| crystal | space group | method | bulk modulus [GPa] |
|---|---|---|---|
| Cd4 S2 Se1 Te1 | P3m1, no. 156 | MACE-MPA-0 (machine-learned potential) | 41 |